| Formula | Space group | Method | Density of states within about 0.4 eV of the Fermi level [states/eV per atom] |
|---|---|---|---|
| tetragonal intermetallic PtAg8 | I4/mmm | r²SCAN | 0.221 |